Simulation summary

With DFT (PBEsol), we obtain for the band of the rock of CH3 bonded to C (mixed with the twist of CH2 bonded to C and S; the higher in wavenumber of 2 such; one mode per cell) at the reacting site after the step EtSH → SEt* + H* (EtSH dissociates at a bond to H) on uncovered (0001) face of ruthenium (cell area 1.0 nm²) (remark: not checked against measurements; the product may have lower forms) an infrared intensity (per cell, field normal to the surface) of 0.0 km/mol. With PBEsol on rescaled r2SCAN geometries (VASP), we obtain for B substituting for Si at the (111) coherent twin boundary in Si in Fd-3m, no. 227 (defect charge 0, associated charge carrier included, high-doping limit) (remark: not checked against measurements) a segregation energy (on the site nearest the fault plane, negative if bound) of 0.018 eV and a segregation energy (on the lowest site near the fault, negative if bound) of -0.010 eV. With ωB97X-D3(BJ), we obtain for the transition state of the gas-phase reaction HCl + Si(OSiH3)3 → H + SiCl(OSiH3)3 (doublet path; second reactant: a molecular model of an E′ centre, which is a threefold Si with an unpaired electron; surface modeled: silica) a magnitude of the imaginary frequency of 404 cm-1, a H-Si distance (additional bond between the two reactants) of 3.87 Å, a H-Si Mayer bond order (additional bond between the two reactants) of 0.13, a total Hirshfeld charge on the first reactant's atoms of -0.04 e and a net spin population on the first reactant's atoms of 0.49. Calculations on Pd2Be in I4/mmm ((110) top surface, current in that plane and perpendicular to [1-10], single crystal with fully diffuse surfaces) with r2SCAN + a Boltzmann size-effect model (remark: not checked against measurements; its bulk resistivity comes from a calculation that missed its lab check) yield a square-wire resistivity at 295 K (5 nm wide) of 27.9 μΩ cm, a square-wire resistivity at 295 K (10 nm wide) of 16.1 μΩ cm and a square-wire resistivity at 295 K (20 nm wide) of 10.2 μΩ cm. With r2SCAN on HSE06 geometries, we obtain for C on Si's site next to interstitial O in beta-Si3N4 in P63/m (charge -1, spin 1/2, about C1 symmetry, nucleus: N with 3 Si at 1.72 to 1.76 Å, 2.92 Å from the atom with the most spin) (remark: this charge is never the stable one) a quadrupole coupling eQVzz/h of ¹⁴N of -1.78 MHz and a net spin on the atom (in its Voronoi cell) of 0.053 electrons. Calculations on a N$_\text{O}$ center in rock salt MgO (most favourable atomic arrangement for each defect charge) with DD-r2SCAN (remark: not checked against measurements) yield a relaxation volume (charge +1, Fermi level at the valence band top) of 4.5 Å³ and a relaxation volume (charge +1, Fermi level at the conduction band bottom) of 14.9 Å³. With transition-state theory with Eckart tunneling on PW6B95-D3(BJ)//ωB97X-D3(BJ), we obtain for the gas-phase reaction MoOF4 + Si(OH)2(OSiH3)2 → Mo(OSi(OH)(OSiH3)2)(OH)F4 (second reactant: a molecular model of a geminal silanol; surface modeled: silica) (remark: not checked against measurements) a log10 of the rate constant in cm³ molecule⁻¹ s⁻¹ (100 °C, high-pressure limit) of -27.3, a log10 of the rate constant in cm³ molecule⁻¹ s⁻¹ (200 °C, high-pressure limit) of -25.1, a log10 of the rate constant in cm³ molecule⁻¹ s⁻¹ (300 °C, high-pressure limit) of -23.6 and a log10 of the rate constant in cm³ molecule⁻¹ s⁻¹ (400 °C, high-pressure limit) of -22.5. With rev-vdW-DF2 on r2SCAN+rVV10 geometries, we obtain for one Cu atom on free-standing monolayer h-BN with a four-atom hole (one N and its three neighbours) whose 6 rim atoms are replaced by O (remark: not checked against measurements) a barrier to pass through the sheet from where it lands of 0.50 eV. With optB88-vdW//r2SCAN+rVV10, we obtain for the reaction Mo(PhEt)2 → C16H19Mo* + H* (by C-H scission; Mo(PhEt)2 = bis(ethylbenzene)molybdenum) at a full inhibitor layer of butanethiol (bound by BuSH → C4H9S* + ½ H2; 5.9 per nm²) on clean (110) facet of Mo (1.54 nm² supercell) (remark: not checked against measurements; from a constrained structure, not a true saddle; the inhibitors move aside, over an unknown barrier) an activation barrier (from the adsorbed state) of 4.77 eV. With HSE06 (relaxed in HSE06), we obtain for H interstitial in amorphous In-Ga-Zn-O (In:Ga:Zn = 2:2:1) (168-atom model no. 4) (remark: a learned potential made the glass; not checked against measurements; the RPA puts such levels lower in energy) a transition level below conduction band (+1/-1, between each charge's most stable site, counting only the hydride at -1) of -0.57 eV and a transition level below conduction band (+1/-1, between each charge's most stable site) of -0.02 eV. With r2SCAN ΔSCF on r2SCAN+rVV10 geometries, we obtain for a surface Al atom (bonded to 6 Ni and 4 Al, and to Br of the adsorbate; 0.1 Å above the adsorbate-free surface's top heavy atom; one of 4 alike) beside intact adsorbed TiBr4 on bare, unpassivated (110) NiAl (adsorbed at a surface density of 1.08 × 10¹⁴ per cm²) (remark: its lab check passed, but had no case like this) a core-level Al 2p3/2 binding-energy shift (relative to the substrate's own line) of 0.34 eV, an initial-state part of the Al 2p3/2 shift (relative to the substrate's own line) of 0.49 eV and a final-state (screening) part of the Al 2p3/2 shift (relative to the substrate's own line) of -0.15 eV. Calculations on the Σ25 (710)[001] symmetric tilt grain boundary in bcc Ta with r2SCAN + Landauer transport (remark: this method missed its lab check) yield a specific resistance of 0.461 fΩ m², a mean electron reflection probability of 45.0 % and a Landauer conductance per area of 0.9759 ×10¹⁵ S/m². Calculations on the (110) APB in GaSb in F-43m, no. 216 (3% compressive strain normal to the plane, including the work done against the constant normal stress) with PBEsol on r2SCAN geometries (remark: not checked against measurements) yield a fault energy of 178 mJ/m². With B3LYP-D4/C-PCM with no outer waters, we obtain for Cu(C$_2$H$_5$O$_7$P$_2$)(OH)(H$_2$O)$_2$²⁻ (aq) (square pyramidal, doublet, ligand bound by 2 phosphoryl O, protonated at alcohol O and phosphoryl O; ligand, in any protonation state: 1-hydroxyethane-1,1-diphosphonate) a O-H bond length of the most positive H of 0.971 Å, a zero-point energy of 414.3 kJ/mol and a coordination number of Cu of 5. Calculations on (Mg, Mo)-codoped AlN in the rocksalt structure (25% and 8.33% of cation sites, respectively) (unstressed, disorder represented by a single Al$_{32}$Mg$_{12}$Mo$_4$N$_{48}$ quasirandom cell) with DFT (LDA) (remark: not checked against measurements) yield a lattice constant a of 4.108 Å. Calculations on a C atom (bonded to 3 H and S) of intact adsorbed MeSO3H on uncovered (111) face of copper (adsorbed at a surface density of 1.14 × 10¹⁴ per cm²) with PBEsol ΔSCF on r2SCAN+rVV10 geometries (remark: its lab check passed, but had no case like this) yield a core-level C 1s binding energy (from the Fermi level, calibrated to one measured line) of 285.54 eV.